First-principles data

compound, space group, functional, result
Ag2 O6 Te1 Zr1, R3, HSE06 hybrid DFT, ΔE_f -1.45 eV/atom
Pd5AuAg2, P2/m, PET-OMat-S (machine-learned potential), K_0 141 GPa